Simulation summary

Calculations on the initial uptake of RuO4 after the inhibitor diethyl sulfide (100 Pa; a full layer wherever it stays) on clean Cu(111) vs. SiOCH modelled as methylated a-SiO2 with 2.8 Si-CH3/nm² and 1.4 OH/nm² (precursor at 10 Pa) with transition-state theory on optB88-vdW//r2SCAN+rVV10 (no better than guessing on published processes) (remark: r2SCAN+rVV10 missed its lab check on sticking probabilities; first steps on ideal surfaces, not a film's selectivity; one patch of a glass that a learned potential made; the slab may have a lower form; this approach missed its lab check on selectivity; uptake on Cu(111) is rough; uptake on SiOCH may be too low) yield a log10 of the uptake selectivity for Cu(111) over SiOCH (ratio of rates) at 150 °C of 12.0, a log10 of the uptake selectivity for Cu(111) over SiOCH (ratio of rates) at 250 °C of 10.5 and a log10 of the uptake selectivity for Cu(111) over SiOCH (ratio of rates) at 350 °C of 9.5.